DFT results

Q: What does rev-vdW-DF2 give for Ta(NH3)Br3(ads) → Ta(NH3)Br2(ads) + Br(ads) on ε-TaN(10-11) (N termination) (remark: this method missed its lab check)?
A: The activation barrier from the adsorbed reactant is 0.17 eV.

Task: estimate the RPBE//rev-vdW-DF2 result for PH2 adsorbed on Ni/Si-terminated NiSi(111) (remark: the same calculation in rev-vdW-DF2 missed its lab check).
Answer: formation energy (against PH3(g) and H2(g)) -0.65 eV

Task: estimate the RPBE result for a Si dangling bond (backed by three Si, a model of the Pb1 centre) near the interface of SiO2 on Si(001) (model 3) (1.0 Å into the Si from interface 1, total charge 0, reaction: Si• + H2 → Si-H + H) (remark: one path at one site in one model; the same calculation in HSE06 missed its lab check).
Answer: forward barrier 1.33 eV, reverse barrier 0.17 eV and reaction energy (final less initial state) 1.15 eV

Q: What does PBEsol on HSE06 geometries give for an O_i center in α-quartz silica (charge +1, spin 1/2, about C1 symmetry, nucleus: Si with 4 O at 1.57 to 1.78 Å, 1.78 Å from the atom with the most spin)?
A: The net spin on the atom (in its Voronoi cell) is -0.001 electrons.

Task: estimate the HSE06 + Boltzmann transport with a constant relaxation time result for antiperovskite Sc3AlC (crystal structure from r2SCAN) (remark: the same calculation in r2SCAN missed its lab check on Hall coefficients for a constant mean free path; its Fermi surface is small, so slight doping could change this greatly).
Answer: ordinary weak-field Hall coefficient at 295 K (negative if electron-like) -127 ×10⁻¹⁰ m³/C

Task: estimate the r2SCAN molecular dynamics result for one impact of a neutral 8 eV He atom on W(100) without adsorbates (incidence along the surface normal, impact parameter 1.19 Å with respect to first-layer W and 1.11 Å with respect to W at 1.5 Å depth, surface temperature 0 K, depth counted downward from the top host atom) (remark: one trajectory, not a mean).
Answer: gain in potential energy (at 0.7 fs) 0.04 eV, gain in potential energy (at 4 fs) 0.14 eV, gain in potential energy (at 7.3 fs) 0.38 eV, gain in potential energy (at 10.8 fs) 1.10 eV, gain in potential energy (at 14.7 fs) 4.01 eV and gain in potential energy (at 19.4 fs) 3.65 eV

Q: What does r2SCAN-D4//ωB97X-D3(BJ) give for gaseous CH2Ph (name: benzyl radical)?
A: The adiabatic ionization energy is 7.35 eV.

Task: estimate the rev-vdW-DF2//r2SCAN+rVV10 result for the reaction Ni(CH3CN)* + CH3CN(g) → Ni(CH3CN)2* at a top Ni atom (originally bonded to 5 Cl) on NiCl2 (10-14) (1.44 nm² slab cell) (remark: not checked against measurements; its electronic state is in doubt).
Answer: reaction energy of the ligand's uptake 0.16 eV

Task: estimate the ωB97M-V//ωB97X-D3(BJ) result for the gas-phase dissociation MoCl2(CO)⁺ → MoCl2 + CO⁺ (remark: not checked against measurements).
Answer: dissociation energy at 0 K 7.02 eV

Q: What does r2SCAN+rVV10 give for one V atom on free-standing monolayer 1H-WSe2 with two Se vacancies, one in each face and as close as they can be (where it lands)?
A: The Bader charge of V is 0.82 e, the Hirshfeld moment of V is 1.28 μB, the net spin moment is 1 μB and the shortest V-W distance is 2.52 Å.

Q: What does DFT (r2SCAN) give for a Ga atom (bonded to 4 O; 2.89 Å from the defect) at an O vacancy (charge +2; the missing O was bonded to 1 In, 1 Ga and 1 Zn; nearest metals In at 2.6 Å, Zn at 2.7 Å, Zn at 2.8 Å, Ga at 2.9 Å and In at 3.1 Å) in melt-quenched amorphous InGaZnO4 (quench rate 270 K/ps) (remark: not checked against measurements; a learned potential made the glass; includes a lasting rearrangement of the glass; without the cell's charged background, about 0.2 eV higher per unit of positive charge; with the core hole its sign may differ)?
A: The initial-state Ga 1s binding-energy shift (relative to its element's mean in the defect-free film) is 0.12 eV and the initial-state Ga 1s binding-energy shift (relative to the same atom without the defect) is 0.31 eV.

Task: estimate the r2SCAN-D4//ωB97X-D3(BJ) result for the gas-phase dissociation TiF2(NMe2)2 → TiF2(NMe2) + NMe2 (remark: not checked against measurements).
Answer: bond dissociation energy at 0 K 3.18 eV

Q: What does ωB97M-V//ωB97X-D3(BJ) give for gaseous SbH2Me (name: dihydrido(methyl)antimony) (remark: not checked against measurements)?
A: The vertical ionization energy is 9.20 eV and the adiabatic ionization energy is 8.68 eV.

Task: estimate the DFT (r2SCAN) result for an O atom (bonded to 1 In and 2 Ga; 2.91 Å from the defect) at an O vacancy holding two H (charge +2; as one H on metal and a hydroxyl; the missing O was bonded to 4 Ga; nearest metals Ga at 1.8 Å, Ga at 2.0 Å, Ga at 2.2 Å, Ga at 2.2 Å and Ga at 3.3 Å) in amorphous In-Ga oxide (In:Ga = 1:2) (remark: such values missed their lab check; a learned potential made the glass).
Answer: quadrupole coupling C_Q of ¹⁷O 5.51 MHz and field-gradient asymmetry η 0.44

Q: What does PBE0-D3(BJ) on r2SCAN+rVV10 geometries give for the reaction Si-O + HF → Si-F + H-O of one molecule with one Si-O bond in MgSiO3 in non-crystalline form (one typical bond, r(Si–O) = 1.7 Å, CN(attacked Si) = 4 O, CN(leaving O) = 2 Si + 1 Mg, θ at O = 110°, 111° relative to the bond) (remark: a learned potential made the glass; the search may have missed a lower form)?
A: The theoretical gap of the cell at Γ (in the product) is 6.11 eV.

Q: What does r2SCAN-D4//ωB97X-D3(BJ) give for dissociative ionization of gaseous Mo(SiH3)F5 by electron impact to give rearranged Mo(SiH3)F4⁺, neutral F and 2 outgoing electrons (remark: not checked against measurements)?
A: The thermochemical threshold energy at 0 K is 11.59 eV.